* an intermediate of the gas-phase abstraction Ta(CH3)3Cl2 + SiCl3 → Ta(CH3)3Cl + SiCl4, doublet, with both the old and the new bonds, off the path: r2SCAN-D4//ωB97X-D3(BJ) (remark: not checked against measurements; strong spin-orbit coupling is left out) H_rel (298 K, separated reactants as zero) -8.1 kJ/mol
* vitreous As2Se3, reaction Se-Se + HF → Se-F + H-Se of one molecule with one Se-Se bond, at one 2.35 Å bond picked for a low transition state, for a low product and as typical, with the attacked Se bonded to 1 Se and 1 As, and the leaving Se to 1 Se and 1 As at an angle of 101° to the bond: transition-state theory on r2SCAN+rVV10 (remark: not checked against measurements; a learned potential made the glass; other bonds change too; may be several orders of magnitude too high; the highest of 2 saddles; the attacked bond doesn't fully break; no tunnelling or back reaction) base-10 logarithm of the unimolecular rate constant in s⁻¹ for reaction of the pre-reactive complex at 25 °C -19.2, log10(r/s⁻¹) for the per-bond rate r at 25 °C and an equilibrium gas pressure of 1 bar -21.0
* perovskite-phase NaTaO3, monodomain P21/c phase under (111) epitaxial strain of +2%, referred to pseudocubic axes a ≤ b ≤ c, fixed-strain response at 0 K: GGA-PBEsol (remark: the same calculation in r2SCAN+rVV10 missed its lab check; a very soft mode makes the permittivity uncertain normal to the film; the soft mode is very sensitive to the pseudopotentials) lowest principal value of the static dielectric constant κ 230, middle principal value of the diagonalised static permittivity tensor 670, largest principal static dielectric constant 790
* (001) surface of monoclinic HfO2, hydroxylated with 7.6 bridging OH per nm², reaction O-Zr(NMe2)3* + H2O → O-Zr(NMe2)2(OH)* + HNMe2 (co-reactant's ligand exchange; following O-H* + Zr(NMe2)4 → O-Zr(NMe2)3* + HNMe2; the grafted Zr is bonded to two O and one OH of the surface), 1.06 nm² surface cell: HSE06-D3(BJ)//r2SCAN+rVV10 (remark: r2SCAN+rVV10 missed its lab check on barriers; a higher saddle may lie on the way; a lower path may exist; the barrier may be largely the molecule's release from another site) activation energy Ea measured from the adsorbed state 0.67 eV, energy of the activated complex with the isolated reactants taken as zero -0.24 eV, backward activation energy from the adsorbed product complex 1.17 eV
* SiO2 on (001) silicon (model 3), Si dangling bond (backed by three Si, a centre of the Pb family) with added CH3 near the interface, at a depth of 0.9 Å in the Si from interface 1: HISS (remark: one site in one model; the site was built around H, so may be tight; a lower structure may be missing; its depth differs with its charge; not checked against measurements) passivation reaction energy (negative if exothermic) exchanging atoms with graphite and H2 molecules (Fermi level at mid-gap of Si) -1.99 eV, ΔE_rxn for passivation (CH4 in, 1/2 H2 out, EF at Si midgap, neg. = exothermic) -0.53 eV
* Y/Ta-substituted BaZrO3 in the perovskite structure (1 Zr-site Y and 1 Zr-site Ta per 8 f.u.), most stable configuration found, fully relaxed, P4/m symmetry, pseudocubic a ≤ b ≤ c: r2SCAN+rVV10 (remark: this method missed its lab check) soft-mode frequency along the a axis 93 cm⁻¹, soft TO mode frequency for E ∥ b 93 cm⁻¹, soft-mode frequency along the c axis 113 cm⁻¹, a-axis soft-mode contribution normalized to the a-axis ionic dielectric constant 0.27, relative contribution of the soft mode to the lattice dielectric constant along b 0.27, soft-mode share of the c-axis lattice permittivity 0.13
* the gas-phase ligand exchange RuHCl(CO)3 + AlH3 → RuH2(CO)3 + AlH2Cl: ωB97X-D3(BJ) Ru–Cl bond distance (reacting bond, first reactant) 2.33 Å, Ru–Cl Mayer bond order in the first reactant (reacting bond) 0.82, q(Ru) (Hirshfeld, reactant 1) 0.27 e, r(Al-H) for the reacting bond of reactant 2 1.59 Å, Mayer bond order of the reacting Al-H bond in the second reactant 0.95, Hirshfeld charge on Al in the second reactant 0.49 e
* HZO (Pc, No. 7), Si_Hf–Si_Hf, polar orthorhombic phase, Hf and Zr in alternate (001) planes, charge +1, spin 1/2, about C1 symmetry, nucleus: Zr with 7 O at 2.05 to 2.66 Å, 2.66 Å from the atom with the most spin: HSE06 hybrid DFT (remark: a lower, rearranged state exists; the isotropic part is numerically unsure by about 3 MHz; the isotropic part lacks core polarization) zirconium-91 principal hyperfine coupling (smallest in magnitude) 2.59 MHz, A(⁹¹Zr) principal value (middle in magnitude) 2.66 MHz, largest-magnitude principal value of the ⁹¹Zr hyperfine tensor 3.11 MHz
* amorphous Al2O3 with an amorphous HfO2 overlayer, O atom (bonded to 2 Al at 1.74 to 2.12 Å and 1 Hf at 1.99 Å; 0.5 Å into the amorphous Al2O3 from the interface) in a stack: HSE06 ΔSCF (remark: atoms' shifts narrowly missed their lab check; one small model of the interface) O 1s binding energy shift relative to the average inside the amorphous Al2O3 0.13 eV
* the aqueous cleavage of the Si-O bond of Si(OSiH3)3-OH (a cluster model of SiO2) by water (helped by F⁻), 3 further explicit waters, etchant at 1 mol/L, associative path: LC-ωPBE-D3(BJ)/SMD//B3LYP-D4 (remark: this method missed its lab check) Gibbs energy ΔG of the post-reactive complex relative to the reactants at infinite separation (25 °C) 23.5 kJ/mol
* Si2H6* + F* → SiH3SiH2* + HF* on Rh(111) predosed to 9.9 F per nm², 1.01 nm² surface supercell: rev-vdW-DF2 (remark: not checked against measurements; it may split as it lands; an adsorbed state may be short-lived) ΔE of reaction with adsorbates at infinite separation -1.84 eV
* In3AlAs4 (P-43m, No. 215), Sc_In defect, atomically ordered alloy, each species in equilibrium with its pure elemental phase: HSE06 hybrid DFT (remark: a hybrid suits this metal reservoir poorly; not checked against measurements) midgap formation energy -1.25 eV, stable charge state q at midgap EF 0.00 e, formation energy at the VBM for charge state 0 -1.25 eV
* amorphous Ga-Zn-O with Ga:Zn = 1:1, Zn atom (bonded to 4 O; 3.64 Å from the defect) at interstitial H (charge -1; as H on metal; nearest metals Ga at 1.5 Å, Zn at 2.1 Å, Ga at 2.7 Å, Zn at 2.9 Å and Ga at 3.1 Å): r2SCAN meta-GGA (remark: not checked against measurements; a learned potential made the glass; usually not the lowest form at this charge; without the cell's charged background, about 0.2 eV higher per unit of positive charge; with the core hole its sign may differ) ΔEB(Zn 1s, initial state) with respect to the pristine-film Zn average 0.14 eV, initial-state Zn 1s core-level shift (CLS) from the same atom's binding energy in the pristine structure 0.00 eV
* As at the Σ19 (116) symmetric tilt grain boundary about [1-10] in bcc Mo, segregation site: most compressed Mo, boundary area per solute atom = 0.61 nm²: r2SCAN meta-GGA (remark: this method missed its lab check) E_seg relative to a substitutional site in bulk Mo (negative if bound) -1.87 eV
* BF3(ads) on clean Al(111), adsorbed without dissociation, 0.91/nm²: vdW-DF2 (remark: the same calculation in r2SCAN+rVV10 missed its lab check) E_ads (negative for stable adsorption) -0.19 eV
* reaction Al(CH3)3* → Al(CH3)2* + CH3* on Al/Rh-terminated RhAl(110) precovered with 3.0 PF3 per nm², 1.01 nm² surface supercell: harmonic transition-state theory on r2SCAN+rVV10//rev-vdW-DF2 (remark: the same calculation in rev-vdW-DF2 missed its lab check on clean surfaces' barriers; a bond is so stretched that an adsorbate may be little more than its pieces; an adsorbed state may be short-lived) log10 of the rate constant of the forward reaction in s⁻¹ at 200 °C 12.5, log10 of the rate constant of the forward reaction in s⁻¹ at 300 °C 12.6, log10 of the rate constant of the forward reaction in s⁻¹ at 400 °C 12.6